{"formula": "tantalum mononitride", "sg": "P6₃/mmc", "case": "(101̄0) slab, 10.0 Å thick film", "xc": "PBE", "density of states within about 0.2 eV of the Fermi level [states/eV per atom]": 0.366}
{"formula": "niobium metal", "sg": "Im3̄m", "xc": "LDA", "density of states within about 0.2 eV of the Fermi level [states/eV per atom]": 1.531, "mean Fermi velocity [10⁵ m/s]": 5.565}
{"formula": "HfPtBi", "sg": "I4mm", "case": "(110) slab, 12.1 Å thick film", "xc": "WC", "remark": "doubtful", "density of states within about 0.2 eV of the Fermi level [states/eV per atom]": 0.555}
{"formula": "Pd2GeSi", "sg": "P21/m", "case": "(001) surface, 12.6 Å film", "xc": "LDA", "density of states within about 0.2 eV of the Fermi level [states/eV per atom]": 0.430}
{"formula": "Cu3Au-type MnPt₃", "case": "(111) slab, 8.9 Å thick film", "xc": "PW91", "remark": "doubtful", "density of states within about 0.2 eV of the Fermi level [states/eV per atom]": 0.918}
{"formula": "InAlB2Sb4", "sg": "Cm", "xc": "r²SCAN", "density of states within about 0.2 eV of the Fermi level [states/eV per atom]": 0.086}
{"formula": "PdPtGeSi", "sg": "Pmn2₁", "case": "(100) slab, 5.4 Å thick film", "xc": "rev-vdW-DF2", "density of states within about 0.2 eV of the Fermi level [states/eV per atom]": 0.455}
{"formula": "rock-salt titanium mononitride", "case": "(001) slab, 17.0 Å thick film", "xc": "LDA", "density of states within about 0.2 eV of the Fermi level [states/eV per atom]": 0.429}
{"formula": "D023 ZrAl3", "sg": "I4/mmm", "case": "(100) surface, 6.0 Å film", "xc": "PBEsol", "density of states within about 0.2 eV of the Fermi level [states/eV per atom]": 0.673}
{"formula": "ThCu₂Si₂", "sg": "P4/nmm", "case": "(100) slab, 6.1 Å thick film", "xc": "PBEsol", "density of states within about 0.2 eV of the Fermi level [states/eV per atom]": 0.679}
{"formula": "TaTiC₂", "sg": "P4/mmm", "case": "(110) slab, 6.6 Å thick film", "xc": "revPBE", "density of states within about 0.2 eV of the Fermi level [states/eV per atom]": 0.254}
{"formula": "RuNiAl2", "case": "(110) film, about 10 Å thick, with Ge for the outermost Al", "xc": "r²SCAN", "density of states within about 0.2 eV of the Fermi level [states/eV per atom]": 0.316}